Computed values

At the DFT (r2SCAN) level, LaYAuSi3 (lanthanum yttrium gold silicide) [Fmmm, #69] shows a field gradient Vzz (Au) of 9.71 ×10²¹ V/m², a field gradient's asymmetry (Au) of 0.25, a quadrupole coupling size (Au) of 128 MHz and a highest NQR line (Au) of 64.9 MHz.
According to DFT (r2SCAN), Pt4Cu3Sb (platinum copper antimonide) [I4/mmm, #139] has a field gradient Vzz (Pt) of -14.4 ×10²¹ V/m² and a field gradient's asymmetry (Pt) of 0.77.